DFT results

crystal	space group	system	theory	result
cubic YLa₃N	Pm3̄m	-	MACE-MPA-0 (machine-learned potential)	volume 28.6 Å³/atom
CoFeO₄	-	2D slab, strained +2% along both in-plane axes	DFT (PBE)	net magnetization 0.50 μB per atom
trigonal InAlGaP₃	P3m1	P3m1-type order, 50% pairs of dissimilar atoms	DFT (PBEsol)	ΔEf -0.38 eV per atom
monoclinic TiSiO₄	P2	-1.5% (001) biaxial strain, out-of-plane dimension fixed	DFT (r2SCAN)	calculated minimum direct band gap 4.505 eV